Simulation summary

| compound | space group | method | Debye temperature derived from elastic moduli [K] |
|---|---|---|---|
| orthorhombic CaPd₂Pt₂Ag | Imm2 | DFT (r2SCAN) | 282.3 |
| orthorhombic La₃In₂ | Immm | SG4 | 190.7 |
| RbZnP | P63/mmc | DFT (PBEsol) | 297.1 |
| orthorhombic Zr₂NbCo₂ | Immm | hybrid DFT (HSE06) | 318.1 |
| LaZr3 | P-6m2 | hybrid DFT (HSE06) | 253.7 |
| trigonal MgBeZn₂Se₄ | P3m1 | DFT (PBEsol) | 279.4 |
| rhombohedral Lu₂N | R3̄m | HSEsol | 272.2 |
| monoclinic Ag₆Al | C2/m | DFT (PBEsol) | 244.5 |